Compound & Symmetry & Method & Result \\
\hline
Ba$_2$NdNbO$_6$ (barium neodymium niobate) & Fm$\bar{3}$m, #225 & DFT (r2SCAN) & position of the highest-frequency peak in the oxygen NQR spectrum 0.364 MHz \\
MnCdCs$_2$Cl$_6$ & Fm$\bar{3}$m, #225 & r²SCAN+U+rVV10 & position of the highest-frequency peak in the manganese NQR spectrum 0.048 MHz; electric field gradient V$_{zz}$ at Cl 11.5 ×10²¹ V/m²; EFG asymmetry parameter η at the Cl site 0.00; absolute value of eQV_zz/h at the chlorine nucleus 22.7 MHz; position of the highest-frequency peak in the chlorine NQR spectrum 11.3 MHz \\
BaW4O12 & Im-3m & r²SCAN+U & position of the highest-frequency peak in the oxygen NQR spectrum 0.689 MHz \\
Ga$_2$Au$_2$MgY & P$\bar{3}$m1, #164 & DFT (r2SCAN) & position of the highest-frequency peak in the gallium NQR spectrum 21.5 MHz \\